First-principles data

Crystal, Symmetry, Case, Functional, Real part of the refractive index at 589 nm (provided the direct gap exceeds the photon energy), Optical birefringence at λ = 589 nm (provided ħω is below the direct bandgap)
triclinic CsK4GeO3(NH)(NH2), P1, "gap: HSE06, wavelength: 589, thickness: 500", "r2SCAN with independent particles and HSE06's gap, at 589 nm", 1.72, 0.028
monoclinic Li2MgCdHfO5, C2, "gap: HSE06, wavelength: 589, thickness: 500", "r2SCAN with independent particles and HSE06's gap, at 589 nm", 1.93, 0.024
orthorhombic NbVO5, Pnma, "gap: HSE06, wavelength: 589, thickness: 500", "r2SCAN with independent particles and HSE06's gap, at 589 nm", 2.23, 0.025
wurtzite MgTe, P63mc, "gap: G0W0, wavelength: 589, thickness: 500", "r2SCAN+rVV10 with independent particles and G0W0's gap, at 589 nm", 2.26, 0.017
orthorhombic TlBaF5, P2_12_12_1, "gap: HSE06, wavelength: 589, thickness: 500", "r2SCAN+rVV10 with independent particles and HSE06's gap, at 589 nm", 1.69, 0.056